Calculated properties

r2SCAN on HSE06 geometries run on monoclinic HfO2 [P21/c], N on O's site next to S on O's site, charge 0, spin 1/2, on the O site with 4 Hf at a mean 2.20 Å and the O site with 3 Hf at a mean 2.08 Å, about C1 symmetry, nucleus: O with 3 Hf at 2.02 to 2.23 Å, 4.86 Å from the atom with the most spin (remark: this charge is never the stable one; in a test radical the isotropic part was over 25% off the all-electron value) finished: ¹⁷O Fermi contact term = -7.64 MHz, ¹⁷O dipolar hyperfine coupling T (A∥ = a_iso + 2T) = -4.90 MHz
r2SCAN on HSE06 geometries run on monoclinic zirconium(IV) oxide [P2_1/c, #14], Rh atom occupying a Zr lattice site, charge 0, spin 1/2, about C1 symmetry, nucleus: O with 1 Rh at 1.97 Å and 2 Zr at 2.17 to 2.21 Å, 1.97 Å from the atom with the most spin (remark: in a test radical the isotropic part was over 25% off the all-electron value) finished: ¹⁷O Fermi contact term = -15.2 MHz, ¹⁷O dipolar hyperfine coupling T (A∥ = a_iso + 2T) = -19.5 MHz
HSE06 run on α-Al2O3 [R-3c], Hf on Al's site next to La on Al's site, charge +2, spin 1/2, about C1 symmetry, nucleus: O with 4 Al at 1.83 to 1.97 Å, 2.73 Å from the atom with the most spin finished: ¹⁷O Fermi contact term = -4.17 MHz, ¹⁷O dipolar hyperfine coupling T (A∥ = a_iso + 2T) = -4.84 MHz, e²qQ/h for ¹⁷O = 2.17 MHz, η_Q = 0.65, atomic spin population (Voronoi partitioning) = 0.026 electrons, s-projected spin magnetization within the atom's PAW sphere = 0.001 electrons